{"compound": "gaseous RuI4", "system": "name: ruthenium tetraiodide", "method": "r²SCAN-D4//ωB97X-D3(BJ)", "remark": "not checked against measurements; a ground state's spin is unsure", "adiabatic electron affinity [eV]": 3.59}
{"compound": "gaseous GaH(NH3)", "system": "name: amminehydridogallium", "method": "r²SCAN-D4//ωB97X-D3(BJ)", "remark": "not checked against measurements; the ion is at best metastable; a dipole-bound anion wouldn't show in this basis", "adiabatic electron affinity (the anion is in loosely held pieces) [eV]": 0.08}
{"compound": "gaseous SiHF2Br", "system": "name: bromodifluorosilane", "method": "CCSD(T)//ωB97X-D3(BJ)", "remark": "not checked against measurements", "adiabatic electron affinity [eV]": 0.04, "anion vertical detachment energy [eV]": 2.44}
{"compound": "gaseous PbH4", "system": "name: lead tetrahydride", "method": "CCSD(T)//ωB97X-D3(BJ)", "remark": "not checked against measurements; the ion is at best metastable", "adiabatic electron affinity [eV]": -0.09, "anion vertical detachment energy [eV]": 1.24}